Simulation summary

formula	space group	case	functional	remark	result
gaseous SnH(OMe)2	-	name: hydridodimethoxotin	binary-encounter-Bethe (BEB) theory on Hartree-Fock orbitals with an ωB97M-V threshold	this method missed its lab check	σ_max (total electron-impact ionization) 12.4 Å²
zinc-blende GeSi	F-43m, No. 216	substitutional rhodium on the silicon site, ordered approximant, 1×10²⁶ neutral defects/m³, unpaired electrons per defect: 1	PBEsol (partly with r2SCAN force constants) + T-matrix and Boltzmann transport	the same calculation in r2SCAN missed its lab check; leaves out scattering by the defect's spin or reorientation; rough, as its electronic state depends on the k-points; the real, disordered material conducts heat much less well	average inverse phonon lifetime due to defects at 0.5 THz 0.34 ns⁻¹; average inverse phonon lifetime due to defects at 1 THz 14 ns⁻¹; average inverse phonon lifetime due to defects at 1.5 THz 310 ns⁻¹; average inverse phonon lifetime due to defects at 2 THz 140 ns⁻¹; average inverse phonon lifetime due to defects at 3 THz 82 ns⁻¹; average inverse phonon lifetime due to defects at 4 THz 87 ns⁻¹
hexagonal lanthana	P-3m1, No. 164	silicon-silicon pair (Si(La)–Si(La)), charge 0, C1 but nearly Cs symmetry, local vibrational mode: the 3rd highest of 6	r²SCAN	its lab check passed, but had no case like this	isotopic shift of the harmonic frequency on replacing both ²⁸Si atoms of the defect with ³⁰Si -12.7 cm^-1
a-GaZnO (Ga:Zn = 2:1)	-	O atom (of a hydroxyl; neighbours Ga at 1.90 Å (which has 4 O), Ga at 1.93 Å (4 O); H at 1.000 Å; 1.0 Å from the defect) at interstitial H (charge +1; as a hydroxyl; nearest metals Ga at 2.4 Å, Zn at 2.5 Å, Ga at 2.5 Å, Ga at 2.6 Å and Zn at 3.3 Å)	HSE06 ΔSCF on r2SCAN geometries	a learned potential made the glass; without the cell's charged background, about 0.2 eV higher per unit of positive charge	ΔBE(O 1s) relative to the O mean in the defect-free film 1.95 eV
a-InZnO (In:Zn = 1:3)	-	O atom (bonded to 1 In and 3 Zn; 3.12 Å from the defect) at interstitial H (charge -1; as H on metal; nearest metals Zn at 1.6 Å, In at 1.9 Å, Zn at 2.4 Å, Zn at 3.1 Å and Zn at 3.4 Å)	HSE06 on r2SCAN geometries	such values missed their lab check; a learned potential made the glass; usually not the lowest form at this charge	¹⁷O quadrupolar coupling constant C_Q -3.97 MHz
dititanium nitride	P4_2/mnm, No. 136	chlorine hopping between interstitial positions, equilibrium configuration Cl replacing N (host N ejected), highest transition state on the [001] path, Cl with 8 Ti and 4 N nearest neighbours	r²SCAN	-	Cl Bader charge -1.00 e; Bader atomic volume of chlorine 15.7 Å3
wurtzite AlN	P63mc	Ca on Al's site next to interstitial H, net spin 0 μB at charge 0 and 1 μB at charge -1, in a metastable form at charge -1	DD-r2SCAN	one charge is never the lowest (negative U); from an extrapolated curve; such values missed their lab check	E_rel (q = -1, from the q = 0 geometry) 1.62 eV
periodic bulk crystal of NiF2	P42/mnm	etch reaction NiF2(s) + 2 HI(g) → NiI2(g) + 2 HF(g)	HSE06-D3(BJ)//r2SCAN+rVV10	only r2SCAN+rVV10 has a lab check's verdict	overall ΔE per removed atom 1.55 eV
a-InGaZnO4 model prepared by cooling at 270 K/ps	-	O atom (of a hydroxyl; neighbours In at 2.12 Å (which has 5 O), Zn at 2.17 Å (5 O), In at 2.37 Å (6 O); H at 0.973 Å; 0.97 Å from the defect) at interstitial H (charge +1; as a hydroxyl; nearest metals Ga at 2.6 Å, Zn at 2.7 Å, In at 2.7 Å, In at 3.0 Å and In at 3.0 Å), smeared by 1 eV, energy axis anchored to the peak position measured for ZnO	r2SCAN with half a core hole	such values missed their lab check; a learned potential made the glass; includes a lasting rearrangement of the glass	oxygen K-edge XAS onset (0.25 Mb cross-section threshold) 532.97 eV; center of mass of the O K-edge XAS spectrum between 528 and 548 eV 539.97 eV; photon energy of the 1st of 3 absorption maxima at the oxygen K edge 535.1 eV; photon energy of O K-edge absorption peak 2 of 3 538.2 eV; oxygen K-edge NEXAFS peak position (3rd peak out of 3) 545.8 eV
O vacancy decorated with 2 H atoms in the interfacial region of SiO2 on the polar faces of GaN	-	1.4 Å into amorphous SiO2 from interface 2 (N face, (000-1), of GaN)	TASK	one site in one model; a metastable level in HSE06; the passivant doesn't stay bonded at the defect; the defect moves or rebonds away from this site; includes a wider rearrangement of the stack; the same calculation in HSE06 missed its lab check	+3/+2 trap level above the GaN valence band edge 0.66 eV
the aqueous cleavage of the Si-O bond of Si(OSiH3)(OH)F-OSiH3 (a cluster model of SiO2) by HF with H3PO4	-	3 further explicit waters, etchant at 1 mol/L, its parts already together, associative path	ωB97M-V/C-PCM//B3LYP-D4	this method missed its lab check	Gibbs free energy barrier at 25 °C (largest rise from the reactants or any preceding minimum) 47.5 kJ/mol; log10 of the Eyring rate constant per bond (s⁻¹) at 25 °C and 1 M preassociated etchant 4.5
reaction RuCl2(CO)3* + AlCl2* → RuCl(CO)3* + AlCl3* on the Al/Ru-terminated RuAl(110) surface	-	-	harmonic transition-state theory on optB88-vdW//rev-vdW-DF2	the same calculation in rev-vdW-DF2 missed its lab check on barriers; the saddle has no imaginary mode on a rigid slab	log10(k_f/s⁻¹) at 200 °C, per site at unit coverages 10.0; log10(k_f/s⁻¹) at 300 °C, per site at unit coverages 10.5; log10(k_f/s⁻¹) at 400 °C, per site at unit coverages 10.8; log10 of the backward rate constant in site⁻¹ s⁻¹ at 300 °C and unit coverages 4.8
m-zirconium dioxide	-	chlorine-carbon pair (Cl(O)–C(O)), charge -2, spin 1/2, on the O site with 4 Zr at a mean 2.21 Å and the O site with 3 Zr at a mean 2.09 Å, about C1 symmetry, nucleus: Zr with 7 O at 2.06 to 2.29 Å, 5.55 Å from the atom with the most spin	r2SCAN on HSE06 geometries	-	Voronoi spin population of the atom 0.007 electrons
WC-type tantalum mononitride	-	vacancy-tin pair (V(Ta)–Sn(Ta)), at the global minimum of its migration energy profile	GGA-PBEsol	a rival form or path lies close; not checked against measurements	lowest eigenvalue of the elastic dipole tensor (positive for lattice expansion) -6.6 eV; P_2, elastic dipole tensor eigenvalue with P_1 ≤ P_2 ≤ P_3 (positive for expansion) 7.8 eV; largest principal value of the elastic dipole tensor (positive for lattice expansion) 7.8 eV
HF2⁻-mediated Si–N bond breaking in the Si(OH)3-NH2 cluster model of silicon nitride in water	-	etchant at 1 mol/L, no additional explicit waters, associative path	ωB97M-V/SMD//B3LYP-D4	this method missed its lab check; the change with temperature is unreliable; with so few waters the barrier may be far off; ωB97M-V's Si-N barriers are far below those from measured etch rates	Gibbs free energy barrier at 80 °C (largest rise from the reactants or any preceding minimum) 52.8 kJ/mol; log10(k_Eyring/s⁻¹) per bond at 80 °C with 1 mol/L etchant 5.1
step Ru(acac)2(CO)2* → Ru(acac)(CO)2* + acac* on an Ru(0001) slab carrying 13.2 preadsorbed Al per nm²	-	1.59 nm² cell, acac: acetylacetonate	RPBE//rev-vdW-DF2	the surface itself rearranges; the search may have missed a lower arrangement of the layer; it binds differently on the clean surface; the clean surface's value is doubtful	change in transition-state energy from the clean surface, with both energies relative to the gas -0.46 eV
amorphous In-Ga-Zn-O (In:Ga:Zn = 1:3:6)	-	O atom (bonded to 1 In, 1 Ga and 2 Zn; 3.53 Å from the defect) at an O vacancy (charge 0; the missing O was bonded to 1 Ga and 3 Zn; nearest metals Zn at 1.7 Å, Zn at 1.7 Å, Zn at 1.9 Å, Ga at 2.1 Å and Ga at 3.3 Å)	r²SCAN	such values missed their lab check; a learned potential made the glass	¹⁷O quadrupolar coupling constant C_Q 3.46 MHz; EFG asymmetry parameter η 0.83
amorphous In-Ga-Zn-O (In:Ga:Zn = 1:2:1)	-	13 O atoms (those within 4 Å of the defect) at interstitial H (charge -1; as H on metal; nearest metals Zn at 1.6 Å, Zn at 1.8 Å, Zn at 2.9 Å, In at 3.3 Å and Ga at 3.5 Å)	r²SCAN	not checked against measurements; a learned potential made the glass; usually not the lowest form at this charge; includes a lasting rearrangement of the glass; without the cell's charged background, about 0.2 eV higher per unit of positive charge	mean initial-state ΔE_B(O 1s) relative to the same atoms with no defect 0.00 eV
zinc-blende gallium(III) arsenide	-	gallium-carbon pair (Ga(As)–C(As)), charge 0, spin 1/2, about Cs symmetry, nucleus: As with 4 Ga at 2.46 to 2.48 Å, 3.79 Å from the atom with the most spin, mean of 2 alike	PBEsol on HSE06 geometries	probably depends on the cell's size	C_Q(⁷⁵As) 26.5 MHz; Voronoi spin population of the atom 0.025 electrons
hydroxylated monoclinic HfO2(-111), with 2.3 terminal OH and 2.3 bridging OH per nm²	-	band of the antisymmetric Hf-O stretch of O bonded to three Hf and Mo (mixed with the Mo-O stretch of OH bonded to Hf and Mo; the 3rd highest in wavenumber of 3 such; one mode per cell) at the reacting site after the step O-MoF5* + H2O → O-MoF4(OH)* + HF (earlier: MoF6 binds at O-H and loses F as HF), 1.3 nm² cell	r2SCAN+rVV10	such values missed their lab check in r2SCAN+rVV10; other bonds also changed, which the equation doesn't show; the product may have lower forms; less sure, as it couples to atoms that were held	harmonic wavenumber 469 cm^-1; harmonic wavenumber after deuteration (H → D) 465 cm^-1
F⁻-induced Si–Ge bond scission in the SiGe model cluster SiH2F-GeH3 in water	-	3 additional explicit water molecules, 1 M etchant, associative mechanism	ωB97M-V/C-PCM//B3LYP-D4	this method missed its lab check; no saddle was found, so a constrained structure stands in for it	free energy of the Si–O bond-forming transition state TS3 relative to the isolated reactants at 25 °C 19.9 kJ/mol
tetragonal STO	I4/mcm, No. 140	substitutional osmium on the titanium site, total spin moment of 3 μB in the +1 charge state and 2 μB in the 0 charge state	DD-r2SCAN + one-dimensional multiphonon theory with HSE06 coupling	the carrier changes its orbital on the way; depends on the cell's size; may include a distortion of the host itself; from an extrapolated curve; such values missed their lab check badly, and real capture can be far faster	direct nonradiative multiphonon electron capture cross section at T = 300 K, initial charge state +1 1.6e-14 cm²
single hydrogen atom on a pristine suspended single-layer 1H-WS2 membrane	-	-	transition-state theory on RPBE-D3(0) on r2SCAN+rVV10 geometries	not checked against measurements; bonds of the sheet break open; the atom probably desorbs more easily than it passes; rough, by a factor of ten or more; no tunnelling	decimal logarithm of the 25 °C crossing rate in s⁻¹ over the through-sheet barrier from the as-landed state -2.1; decimal logarithm of the 400 °C crossing rate in s⁻¹ over the through-sheet barrier from the as-landed state 6.4
a bilayer of GaSe-type GaInS2 (S-Ga-In-S from the bottom) on SnSe2 in AbC BaaB stacking	-	sites lettered from the bottom, anions in capitals, strained to a common lattice	rev-vdW-DF2	not checked against measurements	Δφ (electrostatic potential in vacuum, above minus below) -302.5 mV; interlayer shear frequency ω_S in the rigid-layer model 15.0 cm^-1; wavenumber of the rigid-layer breathing mode 26.1 cm^-1